{"formula": "Hf3Ge2", "sg": "P4/mbm", "case": "(100) surface, 10.6 Å film", "xc": "DFT-PBEsol", "surface energy per unit area [J/m2]": 2.38}
{"formula": "Zr2PtNi", "sg": "P21/m", "case": "(010) facet, film thickness 8.4 Å", "xc": "DFT-PBE", "work function [eV]": 3.94}
{"formula": "ilmenite-type LiAsO3", "sg": "R-3", "case": "substitutional germanium on the arsenic site, 1/8 substitution", "xc": "DFT (LDA)", "net spin magnetic moment per cell [μB]": 0.998, "largest single-site spin moment (m_max) [μB]": 0.079}
{"formula": "RbSn2AsBr2", "sg": "P-6m2", "case": "substitutional chlorine on the bromine site, 1/8 substitution", "xc": "DFT-r2SCAN", "substitution energy [eV]": -0.29}